{"formula": "NaLi3Cl2I2", "sg": "C2", "xc": "r2SCAN", "mean distance from Li to its 2 nearest neighbours [Å]": 2.387, "mean distance from Na to its 2 nearest neighbours [Å]": 2.685}